Calculated properties

An O atom (neighbours Ga at 1.88 Å (which has 3 O), Ga at 1.88 Å (4 O), Zn at 2.09 Å (4 O); 2.52 Å from the defect) at an O vacancy (charge +1; the missing O was bonded to 2 Ga and 2 Zn; nearest metals Ga at 1.8 Å, Zn at 2.0 Å, Zn at 2.3 Å, Ga at 2.4 Å and Ga at 3.6 Å) in amorphous InGaZnO4 (cooled at 3 K/ps) was studied in r2SCAN (remark: not checked against measurements; a learned potential made the glass; this form is never the stable one in HSE06), where its isotropic ¹⁷O hyperfine coupling equals -45.1 MHz, its principal ¹⁷O hyperfine value (smallest in size) equals -35.3 MHz, its principal ¹⁷O hyperfine value (middle in size) equals -35.5 MHz and its principal ¹⁷O hyperfine value (largest in size) equals -64.6 MHz. Within HSE06 on r2SCAN+rVV10 geometries, brookite TiO2 with 4 Ti replaced by Si in a cell of 8 formula units (one quasi-random cell, stress-free, space group P1) (remark: not checked against measurements; the brookite cell's phonons weren't tested) is found to have a calculated band gap of 4.2 eV. Within r2SCAN+rVV10, the reaction In-O + H2O → In-OH + H-O of one molecule with one In-O bond in a-In2O3 (at one 2.07 Å bond picked for a low transition state and for a low product, with the attacked In bonded to 5 O, and the leaving O to 3 In at angles of 90° and 143° to the bond, in the product) (remark: a learned potential made the glass; other bonds change too; the attacked bond doesn't fully break) is found to have a distance from the attacked In to the leaving O of 2.33 Å, a distance from the attacked In to the molecule's O of 2.22 Å, a distance from the molecule's O to the transferred H of 3.38 Å and a distance from the leaving O to the transferred H of 0.98 Å. The removal of one surface atom as GeCl4(g) on Si0.5Ge0.5(100), with OH on each dimer's Si and H on its Ge, on alternate sides of the row, after replacing 3.3 OH per nm² by Cl (1.23 nm² cell) was studied in r2SCAN+rVV10 (remark: not checked against measurements; an upper bound; one random arrangement of the alloy), where its removal energy (at the easiest site found, with any ligands taken from the surface) equals 8.18 eV. Ag on Hf's site in monoclinic HfO2 (P21/c) (net spin 1 μB at charge 0 and 0 μB at charge -1) was studied in DD-r2SCAN (remark: one charge is never the lowest (negative U)), where its transition level above valence band (0/-1) equals 1.59 eV and its transition level below conduction band (0/-1) equals 4.99 eV. atomic N adsorbed on Ru(0001), with a quarter layer of O in hcp hollows (2×2) (coverage 0.99 per nm²) was studied in rev-vdW-DF2 (remark: not checked against measurements), where its adsorption energy (negative if bound) equals -5.65 eV and its adsorption energy (against half a free N2 molecule) equals -0.49 eV. Within rev-vdW-DF2//r2SCAN+rVV10, the reaction Hthd → thd* + H* (by O-H scission, opening one of the surface's Si-N bonds; Hthd = 2,2,6,6-tetramethyl-3,5-heptanedione (enol)) on non-crystalline Si3N4 with 4.3 surface NH2 and 4.3 surface NH per square nanometer (2.33 nm² cell) (remark: r2SCAN+rVV10 missed its lab check on barriers; its edge-sharing tetrahedra may be unusually reactive; one patch of a glass that a learned potential made; the slab has a lower form) is found to have an activation barrier (from the adsorbed state) of 0.46 eV and a transition-state energy (relative to the separated reactants) of -0.26 eV. A Zn atom (with a share of the trapped electrons; neighbours O at 1.94, 2.03 and 2.20 Å; nearest metal Ga at 2.57 Å; 1.75 Å from the defect) at an O vacancy (charge 0; the missing O was bonded to 2 Ga and 2 Zn; nearest metals Zn at 1.7 Å, Ga at 1.8 Å, Ga at 1.8 Å, Zn at 2.6 Å and Zn at 3.1 Å) in amorphous Ga-Zn-O with Ga:Zn = 1:1 was studied in LAK on r2SCAN geometries (remark: such values missed their lab check; a learned potential made the glass), where its quadrupole coupling C_Q of ⁶⁷Zn equals 20.8 MHz and its field-gradient asymmetry η equals 0.75.